{"compound": "diamond cubic silicon", "space_group": "Fd3̄m, cubic", "system": "interstitial Al (Alᵢ), defect charge +1, local symmetry Td", "method": "RPBE at r2SCAN's lattice", "average Al–Si bond length (4 bonds of the defect Al, 64-site supercell, single k-point) [Å]": 2.486}